Computed values

Crystal, Symmetry, Theory, Theoretical smallest direct gap [eV]
SnK, #15, HSE, 1.28
BeLi2Si, #216, r²SCAN, 1.14
ordered Ac2Te2.5S0.5, #11, HSE, 1.08
Rb2CsAs, #225, HSE, 1.64